First-principles data

Crystal & Space group & System & Method & Computed E_g [eV] \\
\hline
MgCd2S3 & P-3m1 & biaxially strained by -1.5% in the (0001) plane & r2SCANh & 1.95 \\